Calculations on the Y-Pt-Sn compound YPtSn (P6_3mc, No. 186) with DFT (PBEsol) yield a heat of formation of -1.06 eV per atom.
With DFT (PBEsol), we obtain for HgHfN2 (R-3m) a heat of formation of -0.78 eV per atom.
With SevenNet-l3i5 (machine-learned potential), we obtain for Mn6Bi3Se2S (C2/m) (remark: not the ground state) a heat of formation of -0.01 eV per atom.
Calculations on ReWS2Se2 (Cm) with r²SCAN+SOC (remark: doubtful: it includes the strain energy of another functional's geometry) yield a heat of formation of -0.49 eV per atom.